First-principles data

| formula | system | functional | remark | energy relative to 0.833 rutile TiO2 + 0.167 rutile GeO2 [meV per formula unit] |
|---|---|---|---|---|
| superlattice built from repeated rutile TiO2/GeO2 (001) bilayers | alternating layers 5 and 1 cation planes thick, mechanically free | r2SCAN+rVV10 | not checked against measurements | 40.9 |